Simulation summary

With DFT (LDA), we obtain for cubic FeRbF$_{3}$ (remark: not the ground state) a largest spin moment on one atom of 3.688 μB. In experiments on FeRbF3 (Pm-3m), the ordered moment is 4.6 μB (for Fe).
Calculations on ScBi2FeO6 in R3 with SCAN (remark: doubtful) yield an electron effective mass of 3.81 m_e.
Calculations on Mg3CdO4 in Pm-3m (-1.5% biaxial strain in the (111) plane) with AM05 yield a volume of 10.4 Å³/atom.
Calculations on InAlO3 in C2/m (+4.5% uniaxial strain along [001]) with DFT-PBEsol yield a calculated band gap of 2.25 eV.
Calculations on ScPbPBr2 in P-6m2 with DFT (LDA) yield a formation energy of -0.72 eV/atom.
Calculations on tetragonal GaPO$_{4}$ in I$\bar{4}$ ([110] axis strained by +3.6%, remaining dimensions unchanged) with rSCAN yield an electron effective mass of 0.56 m_e.
Calculations on tetragonal TiZrSr$_{2}$O$_{6}$ in I4/m ([110] axis strained by -2.25%, remaining dimensions unchanged) with DFT-r2SCAN (remark: doubtful) yield a hole mass (harmonic mean over directions) of 2.062 m_e.
Calculations on monoclinic GaIn$_{2}$YN$_{4}$ in Cm with DFT-r2SCAN (remark: doubtful: it includes the strain energy of another functional's geometry) yield a formation energy of -0.59 eV/atom.